Simulation summary

ZrTi4N5 in Immm by DFT-PBEsol => volume per atom 9.9 A^3/atom
In2Ga2AlSbAs4 in Cm by DFT-PBE => E_f -0.27 eV/atom